low-density a-InGaZnO4 (ρ = 4.75 g/cm³), In atom (neighbours O at 2.08, 2.15, 2.18, 2.27 and 2.34 Å; H at 1.88 Å; nearest metal Ga at 2.97 Å; 1.88 Å from the defect) at interstitial H (charge -1; as H on metal; nearest metals In at 1.9 Å, In at 2.1 Å, In at 2.8 Å, In at 2.8 Å and Zn at 2.9 Å) by LAK ΔSCF on r2SCAN geometries (remark: not checked against measurements; a learned potential made the glass; the structure isn't a minimum in HSE06; usually not the lowest form at this charge; without the cell's charged background, about 0.2 eV higher per unit of positive charge) => ΔBE(In 3d) relative to the In mean in the defect-free film 0.05 eV